Calculated properties

Formula & Space group & Case & Method & Remark & Result \\
\hline
adsorbed AlCl3 on Rh(111) & - & - & rev-vdW-DF2 & this method missed its lab check; some starts fell apart, so it may be short-lived & ΔE_ads (negative for stable adsorption) -2.13 eV; E_form (ref. Al(s), HCl(g), H2(g)) -5.13 eV \\
Ti & P63/mmc & slip by 1/3[-12-10] on (10-11) & RPBE on r2SCAN geometries & not checked against measurements & unstable SFE with out-of-plane relaxation only 772 mJ/m² \\
indium vacancy in free-standing single-layer InSe & - & - & DFT-HSE06 & - & ground-state charge for electron chemical potential at midgap -1 e; q_max (stable charge states) 1 e; lowest accessible stable charge state q -1 e \\
non-crystalline In–Ga–Zn oxide with [In]:[Ga]:[Zn] = 1:4:1 & - & O atom (bonded to 2 Ga and 1 Zn; 3.34 Å from the defect) at interstitial H (charge +1; as a hydroxyl; nearest metals Ga at 2.5 Å, Zn at 2.5 Å, In at 3.0 Å, Ga at 3.4 Å and In at 3.4 Å) & LAK on r2SCAN geometries & such values missed their lab check; a learned potential made the glass; the sign means little, as η is near 1 & C_Q (e²qQ/h) of ¹⁷O -4.16 MHz \\
hydroxylated α-cristobalite SiO2(101) (single silanols, 4.9 OH/nm²) & - & C atom (in C6H18HfN3; bonded to 3 H and N; one of 2 alike) of the adsorbed product of the step O-Hf(NEtMe)3* + NH3 → O-Hf(NH2)(NEtMe)2* + HNEtMe (earlier: Hf(NEtMe)4 binds at O-H and loses NEtMe as HNEtMe), coverage 0.61 per nm² & HSE06 ΔSCF on r2SCAN+rVV10 geometries & not checked against measurements; the product may have lower forms & change in C 1s binding energy from its value for C bonded to 3 H and one N in tetrakis(ethylmethylamido)hafnium(IV) vapour 0.00 eV \\
electron-impact ion-pair formation from gas-phase RuBr2(CO) producing RuBr2⁻ and CO⁺ & - & - & ωB97M-V//ωB97X-D3(BJ) & not checked against measurements & thermochemical threshold Eth(0 K) 12.53 eV \\
ZrO2 (Pca2₁) doped with Ge at 6.25% of the cation sublattice & - & clamped to the polar phase's (111) plane at 0% biaxial strain, in its own lowest orientation, one quasi-random Zr30Ge2O64 cell & r2SCAN+rVV10 & not checked against measurements & film energy relative to the polar orthorhombic phase (Pca2_1) film 0.0 meV per formula unit \\
otherwise H-covered Ge(001)-2×1 & - & reaction Cl* + H* → HCl(g) (recombinative desorption) at neighbouring atoms of two dimers in one row (Ge-Cl and Ge-H), 2.56 nm² cell & HSE06-D3(BJ)//r2SCAN+rVV10 & r2SCAN+rVV10 missed its lab check on barriers; no saddle was found & activation energy barrier (Ea) 2.35 eV \\
HfZrO4 & Pc & Mg substitutional on Hf paired with a F substitutional on O, polar orthorhombic phase, Hf and Zr in alternate (001) planes, charge -1, on the O site with 2 Hf at 2.04 to 2.13 Å and 1 Zr at 2.17 Å, atom: Mg with 1 F at 2.09 Å and 6 O at 2.10 to 2.50 Å, part of the defect & DFT-r2SCAN & - & QTAIM atomic charge of Mg in the ground state 1.72 e \\
low-density amorphous InGaZnO4 (5.24 g/cm³) & - & O atom (bonded to 2 In, 1 Ga and 1 Zn; 3.90 Å from the defect) at interstitial H (charge -1; as a hydroxyl; nearest metals Ga at 2.3 Å, Zn at 2.6 Å, Ga at 2.7 Å, Ga at 3.0 Å and In at 3.6 Å) & DFT-r2SCAN & such values missed their lab check; a learned potential made the glass; metals trap two of the electrons, and in HSE06 such forms are almost never as stable as charge +1 & C_Q (e²qQ/h) of ¹⁷O -3.22 MHz; asymmetry parameter of the nuclear quadrupole interaction 0.62 \\
gaseous AsFBr2 & - & name: dibromofluoroarsine & ωB97M-V without VV10//ωB97X-D3(BJ) & not checked against measurements & mean static electronic polarizability volume α′ 11.3 Å3 \\
tetragonal BaTiO3 & - & Cr substitutional on Ti & DFT-HSE06 & the perfect host is probably unstable at 0 K & nearest-neighbour distance dNN of Cr (neighbour: O), charge -1 1.96 Å; chromium displacement from the lattice site in the -1 charge state 0.08 Å \\